Simulation summary

[HSE06 hybrid DFT] InGaZnO4 (P2/m), Li on Zn's site, Ga and Zn ordered in rows, charge 0, spin 1/2, about C1 symmetry, nucleus: Ga with 5 O at 1.87 to 2.12 Å, 1.91 Å from the atom with the most spin (remark: the isotropic part lacks core polarization): ⁶⁹Ga isotropic hyperfine coupling = -82.6 MHz, axial hyperfine coupling constant b of ⁶⁹Ga (with A∥ = a + 2b) = -1.11 MHz
[HSE06 hybrid DFT] wurtzite GaN (P63mc), interstitial Fe, charge +3, spin 5/2, about C3v symmetry, nucleus: Ga with 4 N at 1.84 to 2.15 Å and 1 Fe at 2.43 Å, 2.43 Å from the atom with the most spin, mean of 3 alike (remark: the isotropic part lacks core polarization): ⁶⁹Ga isotropic hyperfine coupling = -20.3 MHz, axial hyperfine coupling constant b of ⁶⁹Ga (with A∥ = a + 2b) = -0.46 MHz
[HSE06 hybrid DFT] beta-Ga2O3, Zn substituting for Ga (Zn_Ga), charge +1, spin 1, on the Ga site with 4 O at a mean 1.84 Å, about Cs symmetry, nucleus: Ga with 4 O at 1.81 to 1.91 Å, 1.91 Å from the atom with the most spin, mean of 2 alike (remark: the isotropic part lacks core polarization): ⁶⁹Ga isotropic hyperfine coupling = -31.9 MHz, axial hyperfine coupling constant b of ⁶⁹Ga (with A∥ = a + 2b) = 0.42 MHz
[HSE06 hybrid DFT] zinc-blende GaP (F-43m), missing P atom (V_P), charge 0, spin 1/2, about Cs symmetry, nucleus: Ga with 3 P at 2.39 to 2.49 Å, 3.59 Å from the atom with the most spin (remark: this charge is never the stable one; rough, as it's sensitive to the k-mesh; the isotropic part lacks core polarization): ⁶⁹Ga isotropic hyperfine coupling = 293 MHz, axial hyperfine coupling constant b of ⁶⁹Ga (with A∥ = a + 2b) = 14.7 MHz